Computed values

[transition-state theory on optB88-vdW//r2SCAN+rVV10 (no better than guessing on published processes)] pristine W(110) compared with an amorphous Si₃N₄ surface carrying 4.3 NH₂ and 4.3 NH groups per nm², initial uptake of HfCl4 after the inhibitor 3-hexyne (100 Pa; a layer with a one-molecule gap in each cell wherever it stays), precursor at 10 Pa (remark: r2SCAN+rVV10 missed its lab check on sticking probabilities; first steps on ideal surfaces, not a film's selectivity; one patch of a glass that a learned potential made; the limits are for a further step that takes 1 s or no time; the slab has a lower form; this approach missed its lab check on selectivity; uptake on Si3N4 may be too high; uptake on W(110) is rough): lower limit of log_10[R_uptake(W(110))/R_uptake(Si₃N₄)] at 250 °C = -2.4, lower limit of log_10[R_uptake(W(110))/R_uptake(Si₃N₄)] at 350 °C = -4.8, orders of magnitude by which uptake on W(110) is faster than on Si₃N₄ at 250 °C, upper limit = -1.3, orders of magnitude by which uptake on W(110) is faster than on Si₃N₄ at 350 °C, upper limit = -1.7